{"formula": "ordered GeSe0.75S0.25", "sg": "P-1", "case": "N interstitial (N_i), an ordered alloy", "xc": "HSE06 hybrid DFT", "remark": "this charge state isn't settled", "distance from the N atom to its nearest neighbour, Ge (charge -1) [Å]": 1.78, "distance from the N atom to its nearest neighbour, Ge (charge -3) [Å]": 1.84}